Within transition-state theory with Eckart tunneling on r²SCAN-D4//ωB97X-D3(BJ), the reaction of VOCl3 with HCOOH to form VO(HCOO)Cl2 and HCl in the gas phase (remark: the same calculation in ωB97M-V missed its lab check on rates) is found to have a log10 of the high-pressure-limit rate constant (cm³ molecule⁻¹ s⁻¹) at 100 °C of -17.5, a log10 of the high-pressure-limit rate constant (cm³ molecule⁻¹ s⁻¹) at 200 °C of -16.8, a log10 of the high-pressure-limit rate constant (cm³ molecule⁻¹ s⁻¹) at 300 °C of -16.4 and a log10 of the high-pressure-limit rate constant (cm³ molecule⁻¹ s⁻¹) at 400 °C of -16.1. the gas-phase oxidative addition Ir(Me-amd)(CO) + CH4 → IrH(Me-amd)(CH3)(CO) (Me-amd: N,N'-dimethylacetamidinate) was studied in transition-state theory with Eckart tunneling on r²SCAN-D4//ωB97X-D3(BJ) (remark: the same calculation in ωB97M-V missed its lab check on rates; in ωB97M-V at 300 °C it's limited by collisions, so only an upper bound; overstated, as the saddle lies below the reactants; may be far slower at low pressure), where its log10 of the high-pressure-limit rate constant (cm³ molecule⁻¹ s⁻¹) at 100 °C equals -9.2, its log10 of the high-pressure-limit rate constant (cm³ molecule⁻¹ s⁻¹) at 200 °C equals -9.2, its log10 of the high-pressure-limit rate constant (cm³ molecule⁻¹ s⁻¹) at 300 °C equals -9.2 and its log10 of the high-pressure-limit rate constant (cm³ molecule⁻¹ s⁻¹) at 400 °C equals -9.1. Within transition-state theory with Eckart tunneling on ωB97M-V//ωB97X-D3(BJ), the gas-phase abstraction Cu(P(CH3)3)(acac) + Cl → Cu(P(CH2)(CH3)2)(acac) + HCl (acac: acetylacetonate) (remark: not checked against measurements; overstated, as the saddle lies below the reactants; the pair may be trapped as a complex) is found to have a log10 of the high-pressure-limit rate constant (cm³ molecule⁻¹ s⁻¹) at 100 °C of -9.7, a log10 of the high-pressure-limit rate constant (cm³ molecule⁻¹ s⁻¹) at 200 °C of -10.1, a log10 of the high-pressure-limit rate constant (cm³ molecule⁻¹ s⁻¹) at 300 °C of -10.5 and a log10 of the high-pressure-limit rate constant (cm³ molecule⁻¹ s⁻¹) at 400 °C of -10.7. the gas-phase ligand-exchange reaction GeH2Cl2 + SiH4 → GeH3Cl + SiH3Cl was studied in transition-state theory with Eckart tunneling on ωB97M-V//ωB97X-D3(BJ) (remark: not checked against measurements), where its log10 of the high-pressure-limit rate constant (cm³ molecule⁻¹ s⁻¹) at 100 °C equals -35.7, its log10 of the high-pressure-limit rate constant (cm³ molecule⁻¹ s⁻¹) at 200 °C equals -30.8, its log10 of the high-pressure-limit rate constant (cm³ molecule⁻¹ s⁻¹) at 300 °C equals -27.6 and its log10 of the high-pressure-limit rate constant (cm³ molecule⁻¹ s⁻¹) at 400 °C equals -25.3. Within transition-state theory with Eckart tunneling on ωB97M-V//ωB97X-D3(BJ), the gas-phase ligand exchange SiH(N(CH3)2)3 + AlCl3 → SiCl(N(CH3)2)3 + AlHCl2 (remark: not checked against measurements; the pair may be trapped as a complex) is found to have a log10 of the high-pressure-limit rate constant (cm³ molecule⁻¹ s⁻¹) at 100 °C of -18.9, a log10 of the high-pressure-limit rate constant (cm³ molecule⁻¹ s⁻¹) at 200 °C of -18.2, a log10 of the high-pressure-limit rate constant (cm³ molecule⁻¹ s⁻¹) at 300 °C of -17.8 and a log10 of the high-pressure-limit rate constant (cm³ molecule⁻¹ s⁻¹) at 400 °C of -17.4. the gas-phase oxidative addition RuCl2(CO)2 + CH3OH → RuH(CH3O)Cl2(CO)2 was studied in transition-state theory with Eckart tunneling on r²SCAN-D4//ωB97X-D3(BJ) (remark: the same calculation in ωB97M-V missed its lab check on rates; may be far slower at low pressure; the pair may be trapped as a complex), where its log10 of the high-pressure-limit rate constant (cm³ molecule⁻¹ s⁻¹) at 100 °C equals -29.4, its log10 of the high-pressure-limit rate constant (cm³ molecule⁻¹ s⁻¹) at 200 °C equals -26.3, its log10 of the high-pressure-limit rate constant (cm³ molecule⁻¹ s⁻¹) at 300 °C equals -24.1 and its log10 of the high-pressure-limit rate constant (cm³ molecule⁻¹ s⁻¹) at 400 °C equals -22.6. Within transition-state theory with Eckart tunneling on ωB97M-V//ωB97X-D3(BJ), the gas-phase ligand-exchange reaction Co(CH2CHCH2)(CO)3 + SiH(CH3)3 → CoH(CO)3 + Si(CH2CHCH2)(CH3)3 (remark: not checked against measurements) is found to have a log10 of the high-pressure-limit rate constant (cm³ molecule⁻¹ s⁻¹) at 100 °C of -33.7, a log10 of the high-pressure-limit rate constant (cm³ molecule⁻¹ s⁻¹) at 200 °C of -29.8, a log10 of the high-pressure-limit rate constant (cm³ molecule⁻¹ s⁻¹) at 300 °C of -27.3 and a log10 of the high-pressure-limit rate constant (cm³ molecule⁻¹ s⁻¹) at 400 °C of -25.5. the gas-phase reaction Mo(MeCp)(CO)(NO) + Si(NH2)(OSiH3)3 → MoH(NHSi(OSiH3)3)(MeCp)(CO)(NO) (second reactant: a molecular model of an amino group on oxide; surface modeled: silicon oxynitride) was studied in transition-state theory with Eckart tunneling on r²SCAN-D4//ωB97X-D3(BJ) (remark: not checked against measurements; overstated, as the saddle lies below the reactants; the pair may be trapped as a complex), where its log10 of the high-pressure-limit rate constant (cm³ molecule⁻¹ s⁻¹) at 100 °C equals -13.0, its log10 of the high-pressure-limit rate constant (cm³ molecule⁻¹ s⁻¹) at 200 °C equals -14.0, its log10 of the high-pressure-limit rate constant (cm³ molecule⁻¹ s⁻¹) at 300 °C equals -14.7 and its log10 of the high-pressure-limit rate constant (cm³ molecule⁻¹ s⁻¹) at 400 °C equals -15.1. the gas-phase protolysis Pt(MeCp)(CH3)(NH2)2 + NH3 → Pt(MeCp)(NH2)3 + CH4 was studied in transition-state theory with Eckart tunneling on PW6B95-D3(BJ)//ωB97X-D3(BJ) (remark: the same calculation in ωB97M-V missed its lab check on rates), where its log10 of the high-pressure-limit rate constant (cm³ molecule⁻¹ s⁻¹) at 100 °C equals -41.7, its log10 of the high-pressure-limit rate constant (cm³ molecule⁻¹ s⁻¹) at 200 °C equals -36.1, its log10 of the high-pressure-limit rate constant (cm³ molecule⁻¹ s⁻¹) at 300 °C equals -32.3 and its log10 of the high-pressure-limit rate constant (cm³ molecule⁻¹ s⁻¹) at 400 °C equals -29.6. the formation of Al(CH3CH)(C2H5)2 and OH from Al(C2H5)3 and a free O atom via gas-phase abstraction was studied in transition-state theory with Eckart tunneling on PW6B95-D3(BJ)//ωB97X-D3(BJ) (remark: in ωB97M-V at 300 °C it's limited by collisions, so only an upper bound; overstated, as the saddle lies below the reactants; the pair may be trapped as a complex), where its log10 of the high-pressure-limit rate constant (cm³ molecule⁻¹ s⁻¹) at 100 °C equals -9.2, its log10 of the high-pressure-limit rate constant (cm³ molecule⁻¹ s⁻¹) at 200 °C equals -9.2, its log10 of the high-pressure-limit rate constant (cm³ molecule⁻¹ s⁻¹) at 300 °C equals -9.1 and its log10 of the high-pressure-limit rate constant (cm³ molecule⁻¹ s⁻¹) at 400 °C equals -9.1. the gas-phase ligand-exchange reaction Al(CH3)2Cl + SiH2I2 → Al(CH3)2I + SiH2ClI was studied in transition-state theory with Eckart tunneling on PW6B95-D3(BJ)//ωB97X-D3(BJ) (remark: not checked against measurements), where its log10 of the high-pressure-limit rate constant (cm³ molecule⁻¹ s⁻¹) at 100 °C equals -20.5, its log10 of the high-pressure-limit rate constant (cm³ molecule⁻¹ s⁻¹) at 200 °C equals -19.4, its log10 of the high-pressure-limit rate constant (cm³ molecule⁻¹ s⁻¹) at 300 °C equals -18.7 and its log10 of the high-pressure-limit rate constant (cm³ molecule⁻¹ s⁻¹) at 400 °C equals -18.1. the gas-phase protolysis WO(OH)2Cl2 + H2O → WO(OH)3Cl + HCl was studied in transition-state theory with Eckart tunneling on ωB97M-V//ωB97X-D3(BJ) (remark: this method missed its lab check on rates), where its log10 of the high-pressure-limit rate constant (cm³ molecule⁻¹ s⁻¹) at 100 °C equals -14.5, its log10 of the high-pressure-limit rate constant (cm³ molecule⁻¹ s⁻¹) at 200 °C equals -14.3, its log10 of the high-pressure-limit rate constant (cm³ molecule⁻¹ s⁻¹) at 300 °C equals -14.2 and its log10 of the high-pressure-limit rate constant (cm³ molecule⁻¹ s⁻¹) at 400 °C equals -14.1. the gas-phase reaction CoCp(CO)2 + SiF(OSiH3)3 → CoF(CO)2 + Si(OSiH3)3(cyclo[CHCHCHCHCH]) (second reactant: a molecular model of a fluoride; surface modeled: silica) was studied in transition-state theory with Eckart tunneling on PW6B95-D3(BJ)//ωB97X-D3(BJ) (remark: not checked against measurements; another of the model's groups binds in the highest saddle, which may lie too low; needs a change of spin, so may be far slower; another path, which needs no crossing of spins, may set the rate), where its log10 k_HPL (triplet pathway, T = 100 °C, k in cm³/molecule/s) equals -38.8, its log10 k_HPL (triplet pathway, T = 200 °C, k in cm³/molecule/s) equals -33.4, its log10 k_HPL (triplet pathway, T = 300 °C, k in cm³/molecule/s) equals -30.3 and its log10 k_HPL (triplet pathway, T = 400 °C, k in cm³/molecule/s) equals -28.1. Within transition-state theory with Eckart tunneling on ωB97M-V//ωB97X-D3(BJ), the gas-phase insertion SiHCl3 + SiHCl → SiHCl2SiHCl2 (remark: this method missed its lab check on rates; may be far slower at low pressure) is found to have a log10 of the high-pressure-limit rate constant (cm³ molecule⁻¹ s⁻¹) at 100 °C of -16.4, a log10 of the high-pressure-limit rate constant (cm³ molecule⁻¹ s⁻¹) at 200 °C of -16.0, a log10 of the high-pressure-limit rate constant (cm³ molecule⁻¹ s⁻¹) at 300 °C of -15.7 and a log10 of the high-pressure-limit rate constant (cm³ molecule⁻¹ s⁻¹) at 400 °C of -15.4. the reaction of Nb(CH3)3Cl2 with N2H4 to form Nb(NH2NH)(CH3)2Cl2 and CH4 in the gas phase was studied in transition-state theory with Eckart tunneling on PW6B95-D3(BJ)//ωB97X-D3(BJ) (remark: the same calculation in ωB97M-V missed its lab check on rates), where its log10 of the high-pressure-limit rate constant (cm³ molecule⁻¹ s⁻¹) at 100 °C equals -17.6, its log10 of the high-pressure-limit rate constant (cm³ molecule⁻¹ s⁻¹) at 200 °C equals -17.2, its log10 of the high-pressure-limit rate constant (cm³ molecule⁻¹ s⁻¹) at 300 °C equals -16.9 and its log10 of the high-pressure-limit rate constant (cm³ molecule⁻¹ s⁻¹) at 400 °C equals -16.6. the reaction of SiHCl(OH)2 with H2O to form SiH(OH)3 and HCl in the gas phase was studied in transition-state theory with Eckart tunneling on CCSD(T)//ωB97X-D3(BJ) (remark: the same calculation in ωB97M-V missed its lab check on rates), where its log10 of the high-pressure-limit rate constant (cm³ molecule⁻¹ s⁻¹) at 100 °C equals -23.8, its log10 of the high-pressure-limit rate constant (cm³ molecule⁻¹ s⁻¹) at 200 °C equals -21.8, its log10 of the high-pressure-limit rate constant (cm³ molecule⁻¹ s⁻¹) at 300 °C equals -20.5 and its log10 of the high-pressure-limit rate constant (cm³ molecule⁻¹ s⁻¹) at 400 °C equals -19.5. Within transition-state theory with Eckart tunneling on r²SCAN-D4//ωB97X-D3(BJ), the gas-phase conversion of Ti(CH3)Cl3 to Ti(SiCl3)Cl3 via silylation by SiHCl3 with release of CH4 (remark: not checked against measurements) is found to have a log10 of the high-pressure-limit rate constant (cm³ molecule⁻¹ s⁻¹) at 100 °C of -30.3, a log10 of the high-pressure-limit rate constant (cm³ molecule⁻¹ s⁻¹) at 200 °C of -27.2, a log10 of the high-pressure-limit rate constant (cm³ molecule⁻¹ s⁻¹) at 300 °C of -25.2 and a log10 of the high-pressure-limit rate constant (cm³ molecule⁻¹ s⁻¹) at 400 °C of -23.7. the gas-phase ligand-exchange reaction RuOF4 + SiCl4 → RuOClF3 + SiCl3F was studied in transition-state theory with Eckart tunneling on PW6B95-D3(BJ)//ωB97X-D3(BJ) (remark: not checked against measurements), where its log10 of the high-pressure-limit rate constant (cm³ molecule⁻¹ s⁻¹) at 100 °C equals -22.8, its log10 of the high-pressure-limit rate constant (cm³ molecule⁻¹ s⁻¹) at 200 °C equals -21.1, its log10 of the high-pressure-limit rate constant (cm³ molecule⁻¹ s⁻¹) at 300 °C equals -20.0 and its log10 of the high-pressure-limit rate constant (cm³ molecule⁻¹ s⁻¹) at 400 °C equals -19.1. Within transition-state theory with Eckart tunneling on ωB97M-V//ωB97X-D3(BJ), the gas-phase abstraction Ni(EtCp)2 + F → Ni(cyclo[C(CHCH3)CHCHCHCH])(EtCp) + HF (remark: not checked against measurements; in ωB97M-V at 300 °C it's limited by collisions, so only an upper bound; overstated, as the saddle lies below the reactants) is found to have a log10 of the high-pressure-limit rate constant (cm³ molecule⁻¹ s⁻¹) at 100 °C of -9.3, a log10 of the high-pressure-limit rate constant (cm³ molecule⁻¹ s⁻¹) at 200 °C of -9.2, a log10 of the high-pressure-limit rate constant (cm³ molecule⁻¹ s⁻¹) at 300 °C of -9.2 and a log10 of the high-pressure-limit rate constant (cm³ molecule⁻¹ s⁻¹) at 400 °C of -9.2. Within transition-state theory with Eckart tunneling on CCSD(T)//ωB97X-D3(BJ), the gas-phase protolysis BCl3 + (CH3)3CNH2 → BCl2NHC(CH3)3 + HCl (remark: the same calculation in ωB97M-V missed its lab check on rates) is found to have a log10 of the high-pressure-limit rate constant (cm³ molecule⁻¹ s⁻¹) at 100 °C of -16.0, a log10 of the high-pressure-limit rate constant (cm³ molecule⁻¹ s⁻¹) at 200 °C of -15.7, a log10 of the high-pressure-limit rate constant (cm³ molecule⁻¹ s⁻¹) at 300 °C of -15.6 and a log10 of the high-pressure-limit rate constant (cm³ molecule⁻¹ s⁻¹) at 400 °C of -15.4. Within transition-state theory with Eckart tunneling on PBE0-D3(BJ)//ωB97X-D3(BJ), the gas-phase ligand-exchange reaction SiF(CH3)3 + Al(CH3)3 → Si(CH3)4 + Al(CH3)2F (remark: not checked against measurements) is found to have a log10 of the high-pressure-limit rate constant (cm³ molecule⁻¹ s⁻¹) at 100 °C of -24.8, a log10 of the high-pressure-limit rate constant (cm³ molecule⁻¹ s⁻¹) at 200 °C of -22.7, a log10 of the high-pressure-limit rate constant (cm³ molecule⁻¹ s⁻¹) at 300 °C of -21.4 and a log10 of the high-pressure-limit rate constant (cm³ molecule⁻¹ s⁻¹) at 400 °C of -20.3. Within transition-state theory with Eckart tunneling on PBE0-D3(BJ)//ωB97X-D3(BJ), the gas-phase protolysis Ru(CH3)Cp(CO)2 + HI → Ru(CH3)I(CO)2 + CpH (remark: the same calculation in ωB97M-V missed its lab check on rates) is found to have a log10 of the high-pressure-limit rate constant (cm³ molecule⁻¹ s⁻¹) at 100 °C of -28.0, a log10 of the high-pressure-limit rate constant (cm³ molecule⁻¹ s⁻¹) at 200 °C of -25.0, a log10 of the high-pressure-limit rate constant (cm³ molecule⁻¹ s⁻¹) at 300 °C of -23.0 and a log10 of the high-pressure-limit rate constant (cm³ molecule⁻¹ s⁻¹) at 400 °C of -21.6. Within transition-state theory with Eckart tunneling on CCSD(T)//ωB97X-D3(BJ), the gas-phase ligand-exchange reaction SiHCl3 + BBr3 → SiBrCl3 + BHBr2 (remark: not checked against measurements; its basis overbinds saddles with such heavy atoms, so the barrier is probably too low) is found to have a log10 of the high-pressure-limit rate constant (cm³ molecule⁻¹ s⁻¹) at 100 °C of -30.8, a log10 of the high-pressure-limit rate constant (cm³ molecule⁻¹ s⁻¹) at 200 °C of -27.5, a log10 of the high-pressure-limit rate constant (cm³ molecule⁻¹ s⁻¹) at 300 °C of -25.3 and a log10 of the high-pressure-limit rate constant (cm³ molecule⁻¹ s⁻¹) at 400 °C of -23.8. Within transition-state theory with Eckart tunneling on r²SCAN-D4//ωB97X-D3(BJ), the gas-phase protolysis TaHCp2Cl2 + HCl → TaCp2Cl3 + H2 (remark: the same calculation in ωB97M-V missed its lab check on rates) is found to have a log10 of the high-pressure-limit rate constant (cm³ molecule⁻¹ s⁻¹) at 100 °C of -25.1, a log10 of the high-pressure-limit rate constant (cm³ molecule⁻¹ s⁻¹) at 200 °C of -22.7, a log10 of the high-pressure-limit rate constant (cm³ molecule⁻¹ s⁻¹) at 300 °C of -21.1 and a log10 of the high-pressure-limit rate constant (cm³ molecule⁻¹ s⁻¹) at 400 °C of -20.0.